Computed values

Q: What does DFT-r2SCAN give for the (001) surface of monoclinic Rb2BaHf4Ge3O16 [No. 8]?
A: The surface energy is 0.76 J/m².

Q: What does DFT-r2SCAN give for the (110) surface of ZnAlON [I41md]?
A: The surface energy is 0.97 J/m².

Q: What does r2SCAN+D4 give for the (0001) surface of Hf2CI2 [P-3m1]?
A: The surface energy is 0.12 J/m².

Task: estimate the DFT-r2SCAN result for the (104) surface of tetragonal CuAlAs4 [No. 76] (remark: may be polar).
Answer: surface energy 0.71 J/m²